Crystal  Space group  System  Theory  Remark  Result
m-ZrO2 (space group P21/c) with substitutional La at 3.12% of cation sites and F at 1.56% of anion sites  -  fully relaxed Zr31LaO63F supercell, one special quasi-random structure  r2SCAN+rVV10  -  CN_eff(La) 6.7; average first-shell bond length of La 2.348 Å; CN_eff(Zr) 6.7; average first-shell bond length of Zr 2.144 Å; CN_eff(O) 3.4; average first-shell bond length of O 2.147 Å
the gas-phase ion-pair formation e⁻ + BMe2(O2CH) → BMe2⁺ + O2CH⁻ + e⁻  -  -  PBE0-D3(BJ)//ωB97X-D3(BJ)  not checked against measurements  thermodynamic energy threshold E_thr at 0 K 8.21 eV
amorphous indium gallium zinc oxide with an atomic ratio of In:Ga:Zn = 3:1:1  -  O atom (bonded to 4 In; 3.67 Å from the defect) at an O vacancy (charge 0; the missing O was bonded to 2 In and 2 Zn; nearest metals In at 1.8 Å, Zn at 2.0 Å, Zn at 2.1 Å, In at 2.4 Å and Zn at 3.2 Å)  HSE06 on r2SCAN geometries  such values missed their lab check; a learned potential made the glass  ¹⁷O quadrupole coupling constant (C_Q) -1.85 MHz
bare Si(100), with buckled dimers (p(2×2)) versus amorphous Si2N2O with 1.7 NH2, 3.4 OH and 3.4 NH per nm²  -  initial uptake of SnCl4 with no inhibitor, partial pressure of the precursor: 10 Pa  transition-state theory on optB88-vdW//r2SCAN+rVV10 (no better than guessing on published processes)  r2SCAN+rVV10 missed its lab check on sticking probabilities; first steps on ideal surfaces, not a film's selectivity; one patch of a glass that a learned potential made; the slab has a lower form; this approach missed its lab check on selectivity; uptake on Si2N2O may be too high; uptake on bare Si may be too high  log10 of the ratio of the uptake rate on bare Si to that on Si2N2O at 250 °C 1.7; log10 of the ratio of the uptake rate on bare Si to that on Si2N2O at 400 °C 2.3; log10 of the ratio of the uptake rate on bare Si to that on Si2N2O at 550 °C 2.7
amorphous indium gallium zinc oxide with an atomic ratio of In:Ga:Zn = 5:1:3  -  O atom (bonded to 2 In and 2 Zn at 1.87 to 2.49 Å), quenched, defect-free, sample ID 2  HSE06 on r2SCAN geometries  such values missed their lab check; a learned potential made the glass  ¹⁷O quadrupole coupling constant (C_Q) -2.32 MHz
amorphous indium gallium zinc oxide with an atomic ratio of In:Ga:Zn = 2:2:1  -  O atom (of a hydroxyl; neighbours In at 2.20 Å (which has 5 O), In at 2.32 Å (4 O), In at 2.33 Å (6 O); H at 1.021 Å; 1.02 Å from the defect) at interstitial H (charge -1; as a hydroxyl; nearest metals In at 2.5 Å, In at 2.7 Å, Ga at 2.8 Å, In at 2.8 Å and In at 2.9 Å)  HSE06 ΔSCF on r2SCAN geometries  a learned potential made the glass; metals trap two of the electrons, and in HSE06 such forms are almost never as stable as charge +1; without the cell's charged background, about 0.2 eV higher per unit of positive charge  O 1s binding energy relative to the average for oxygen in the defect-free film 0.76 eV
dissociative attachment of a free electron to an isolated MgO molecule producing Mg and O⁻  -  -  ωB97M-V//ωB97X-D3(BJ)  not checked against measurements; spin-contaminated  thermodynamic energy threshold E_thr at 0 K 0.63 eV
ordered Hf0.5Zr0.5O2  #7  V_Hf, polar orthorhombic phase, Hf and Zr in alternate (001) planes, charge -1, spin 1/2, about C1 symmetry, nucleus: Hf with 7 O at 2.08 to 2.29 Å, 2.98 Å from the atom with the most spin  HSE06 hybrid DFT  the state is in doubt  spin density integrated over the atom's Voronoi cell 0.008 electrons; s-projected spin magnetization within the atom's PAW sphere 0.001 electrons; integrated p spin density inside the atomic PAW sphere 0.002 electrons; atomic d spin population ρ_d (PAW sphere) 0.004 electrons
beta-gallium oxide  -  (H_i + F_O) complex, net charge 0, at the O lattice position having 3 Ga atoms 1.84 to 1.94 Å away  r2SCAN meta-GGA  -  Q_Ga (Bader, single atom at r = 3.0 Å from the defect centre) 2.02 e; Q_O (Bader, single atom at r = 3.3 Å from the defect centre) -1.30 e; mean Bader charge per atom for 2 O atoms lying 3.5 Å from the defect center -1.31 e; Q_O (Bader, single atom at r = 3.6 Å from the defect centre) -1.30 e; Q_Ga (Bader, single atom at r = 4.2 Å from the defect centre) 1.99 e
tungsten carbide  #187  Si randomly substituted for W, 24% of W sites, equivalent to 11.8 per 100 total lattice sites  DFT (PBEsol)  some light atoms bonded to each other  typical Si–Si nearest-neighbor distance 2.86 Å; typical interatomic distance from silicon to the closest tungsten atom 2.66 Å; typical interatomic distance from silicon to the closest carbon atom 1.97 Å; typical W–W nearest-neighbor distance 2.81 Å; typical interatomic distance from tungsten to the closest carbon atom 2.14 Å; typical C–C nearest-neighbor distance 2.76 Å
polar orthorhombic (Pca21) Hf0.5Zr0.5O2 with In on 6.25% of the cation sites and Ta on 6.25% of the cation sites  -  stress-free, one quasi-random Hf14Zr14In2Ta2O64 cell  r2SCAN+rVV10  -  mean Bader net atomic charge on indium 2.03 e; mean Bader net atomic charge on hafnium 2.73 e; mean Bader net atomic charge on zirconium 2.69 e; mean Bader net atomic charge on tantalum 3.04 e; mean Bader net atomic charge on oxygen -1.34 e
GeF4 (solid)  -  I-43m molecular crystal with 1 formula unit in the primitive unit cell  PBE0-D4//rev-vdW-DF2  the same calculation in rev-vdW-DF2 missed its lab check on differences between like compounds; melting and decomposition are ignored  log₁₀(P_sat/Pa) at -175 °C -10.0; log₁₀(P_sat/Pa) at -125 °C -2.1; log₁₀(P_sat/Pa) at -75 °C 1.8; log₁₀(P_sat/Pa) at 25 °C 5.5; temperature giving 1 Torr saturation vapor pressure over the solid 205 K
formation of the OCH2CF3⁻ fragment ion from gas-phase GaCl2(OCH2CF3)⁻ by neutral loss of GaCl2  -  -  ωB97M-V//ωB97X-D3(BJ)  not checked against measurements  dissociation energy at 0 K 3.16 eV
the gas-phase ion-pair formation e⁻ + NHSiMe3 → (CH3)2SiNH⁺ + CH3⁻ + e⁻  -  parent molecule: trimethylsilylaminyl radical  ωB97M-V//ωB97X-D3(BJ)  not checked against measurements  thermodynamic energy threshold E_thr at 0 K 9.99 eV
polar Pca2₁ ZrO2 with cation-site fractions of 6.25% Y and 6.25% Nb  -  film orientation (001), biaxial strain 0%, one Zr28Y2Nb2O64 SQS, switching path: uniform, polar ↔ spacer layer swap  DFT-LDA  not checked against measurements  ferroelectric switching energy barrier 32.6 meV per formula unit; energy of the switched state relative to the initial state, with the dopant sites unchanged -1.4 meV per formula unit; P_sp (half the switching charge along c) 56.1 μC cm⁻²
Si on Sn's site in free-standing monolayer 1T-SnS2  -  -  dielectric-dependent range-separated hybrid r2SCAN  a further charge may be stable  preferred charge state when the Fermi level lies at the middle of the band gap 0.00 e; highest stable charge state 2 e; smallest stable q (signed) 0.00 e